Task: estimate the r²SCAN result for Ba2C20F3 (space group No. 47).
Answer: calculated density 2.91 g/cc, signed distance to the hull of all other phases (positive above) 51 meV atom⁻¹, cohesion energy 7.08 eV/atom and density of states at the Fermi level 0.08 per eV per atom

Task: estimate the r2SCAN+rVV10 result for In2TeS2 (space group No. 8).
Answer: calculated density 5.53 g/cc, signed distance to the hull of all other phases (positive above) 98 meV atom⁻¹, cohesion energy 3.35 eV/atom and density of states at the Fermi level 0.10 per eV per atom

Task: estimate the r²SCAN result for Ba4Sb6O19 (space group No. 201).
Answer: calculated density 5.89 g/cc, signed distance to the hull of all other phases (positive above) 53 meV atom⁻¹ and cohesion energy 4.76 eV/atom

Q: What does r2SCAN+U give for AlBeLa3O7 (space group No. 173)?
A: The calculated density is 5.91 g/cc and the signed distance to the hull of all other phases (positive above) is 86 meV atom⁻¹.

Q: What does r²SCAN give for Pt3Mg (space group No. 166)?
A: The calculated density is 14.62 g/cc, the signed distance to the hull of all other phases (positive above) is 194 meV atom⁻¹, the cohesion energy is 5.12 eV/atom and the density of states at the Fermi level is 0.54 per eV per atom.

Q: What does r²SCAN give for ScGe (space group Cmcm)?
A: The calculated density is 5.12 g/cc, the signed distance to the hull of all other phases (positive above) is -41 meV atom⁻¹, the cohesion energy is 4.85 eV/atom and the density of states at the Fermi level is 0.47 per eV per atom.

Q: What does r²SCAN give for tungsten digermanide (space group No. 12)?
A: The calculated density is 10.73 g/cc, the cohesion energy is 5.00 eV/atom and the density of states at the Fermi level is 0.42 per eV per atom.
Measurements on WGe2 (MoSi2 type, I4/mmm) find a density of 12.1 g/cm³ (X-ray density, Ge-rich limit of homogeneity range, X-ray powder diffraction).

Task: estimate the r²SCAN result for Hf15CuSr16O45F3 (space group No. 146).
Answer: calculated density 7.42 g/cc, signed distance to the hull of all other phases (positive above) 42 meV atom⁻¹ and cohesion energy 6.82 eV/atom

Task: estimate the r2SCAN+rVV10 result for Cs2Ir9Al7Sb2 (space group P4/nmm).
Answer: calculated density 9.88 g/cc, cohesion energy 5.89 eV/atom and density of states at the Fermi level 0.24 per eV per atom

Task: estimate the r²SCAN result for AlGa2Co (space group No. 65).
Answer: calculated density 6.03 g/cc, signed distance to the hull of all other phases (positive above) 63 meV atom⁻¹, cohesion energy 3.71 eV/atom and density of states at the Fermi level 0.38 per eV per atom

Task: estimate the r²SCAN result for Ti2CuAuSi2 (space group Pmn21).
Answer: calculated density 7.77 g/cc, signed distance to the hull of all other phases (positive above) 35 meV atom⁻¹ and density of states at the Fermi level 0.60 per eV per atom

Q: What does r2SCAN+U give for VBO4 (space group P-43n)?
A: The calculated density is 1.99 g/cc and the signed distance to the hull of all other phases (positive above) is 33 meV atom⁻¹.

Task: estimate the r²SCAN result for Co2ReSc12Si2Sb (space group No. 71).
Answer: calculated density 4.62 g/cc, signed distance to the hull of all other phases (positive above) 10 meV atom⁻¹, cohesion energy 4.77 eV/atom and density of states at the Fermi level 0.41 per eV per atom

Q: What does r²SCAN give for Zn3CuIrLi (space group No. 156)?
A: The calculated density is 9.72 g/cc, the signed distance to the hull of all other phases (positive above) is 32 meV atom⁻¹, the cohesion energy is 3.09 eV/atom and the density of states at the Fermi level is 0.36 per eV per atom.

Task: estimate the r²SCAN result for V7S8 (space group No. 152).
Answer: calculated density 4.19 g/cc, signed distance to the hull of all other phases (positive above) 9 meV atom⁻¹ and cohesion energy 5.06 eV/atom
In experiments on it, the density is 4.545 g/cm³ (eliopoulosite, single crystal, from X-ray cell and empirical formula with minor Ni, Fe, Co, Mo, X-ray density).

Task: estimate the r²SCAN result for Bi4Nb5 (space group No. 87).
Answer: calculated density 10.46 g/cc, cohesion energy 4.63 eV/atom and density of states at the Fermi level 0.49 per eV per atom

Q: What does r²SCAN give for Nb3CuO8 (space group No. 63)?
A: The calculated density is 3.93 g/cc, the signed distance to the hull of all other phases (positive above) is 53 meV atom⁻¹ and the cohesion energy is 6.37 eV/atom.

Q: What does HSEsol give for AlZn16Cd15PTe31 (space group No. 8)?
A: The calculated density is 5.75 g/cc and the signed distance to the hull of all other phases (positive above) is 28 meV atom⁻¹.

Q: What does r2SCAN+rVV10 give for Mn2TaSe6 (space group C2/m)?
A: The calculated density is 6.44 g/cc, the signed distance to the hull of all other phases (positive above) is 25 meV atom⁻¹, the cohesion energy is 4.25 eV/atom and the density of states at the Fermi level is 0.35 per eV per atom.

Q: What does DFT-LDA give for Zr7N8 (space group No. 42)?
A: The calculated density is 6.80 g/cc, the signed distance to the hull of all other phases (positive above) is 50 meV atom⁻¹ and the density of states at the Fermi level is 0.25 per eV per atom.

Q: What does r2SCAN+D4 give for WTe2SO12 (space group P-1)?
A: The calculated density is 5.61 g/cc and the signed distance to the hull of all other phases (positive above) is 39 meV atom⁻¹.

Task: estimate the optB86b-vdW result for germanium telluride (space group No. 163).
Answer: calculated density 5.60 g/cc and signed distance to the hull of all other phases (positive above) 28 meV atom⁻¹
In the lab, GeTe (R3m) shows a density of 6.14 g/cm³.

Task: estimate the r2SCAN+rVV10 result for AcO (space group F-43m).
Answer: calculated density 7.99 g/cc, signed distance to the hull of all other phases (positive above) 212 meV atom⁻¹ and cohesion energy 6.18 eV/atom

Task: estimate the r²SCAN result for CrMn2CuO6 (space group No. 12).
Answer: calculated density 4.40 g/cc, signed distance to the hull of all other phases (positive above) 64 meV atom⁻¹ and cohesion energy 4.93 eV/atom

Q: What does r2SCAN+rVV10 give for Sn5Ni25CsTe10 (space group No. 83)?
A: The calculated density is 6.75 g/cc, the signed distance to the hull of all other phases (positive above) is 158 meV atom⁻¹, the cohesion energy is 4.14 eV/atom and the density of states at the Fermi level is 0.49 per eV per atom.

Task: estimate the r²SCAN result for dicalcium ruthenate (space group No. 61).
Answer: calculated density 4.56 g/cc, signed distance to the hull of all other phases (positive above) 21 meV atom⁻¹ and cohesion energy 5.50 eV/atom

Q: What does r2SCANh give for La16SmIr15O48 (space group P-1)?
A: The calculated density is 9.75 g/cc and the signed distance to the hull of all other phases (positive above) is 51 meV atom⁻¹.

Q: What does r²SCAN give for Cs2SiI6 (space group No. 225)?
A: The calculated density is 4.50 g/cc, the signed distance to the hull of all other phases (positive above) is 73 meV atom⁻¹ and the cohesion energy is 2.47 eV/atom.

Q: What does r²SCAN give for Nb6Zr20CaN27 (space group No. 12)?
A: The calculated density is 7.31 g/cc, the signed distance to the hull of all other phases (positive above) is 48 meV atom⁻¹, the cohesion energy is 7.01 eV/atom and the density of states at the Fermi level is 0.29 per eV per atom.

Q: What does r²SCAN give for Ni2FeTe (space group No. 63)?
A: The calculated density is 8.21 g/cc, the signed distance to the hull of all other phases (positive above) is 87 meV atom⁻¹, the cohesion energy is 4.13 eV/atom and the density of states at the Fermi level is 0.69 per eV per atom.

Task: estimate the r²SCAN result for Zn3Na2O4 (space group No. 15).
Answer: calculated density 4.61 g/cc, signed distance to the hull of all other phases (positive above) 34 meV atom⁻¹ and cohesion energy 3.55 eV/atom

Q: What does r2SCAN+rVV10 give for NiZnBr4 (space group No. 63)?
A: The calculated density is 5.03 g/cc, the signed distance to the hull of all other phases (positive above) is 72 meV atom⁻¹ and the cohesion energy is 2.87 eV/atom.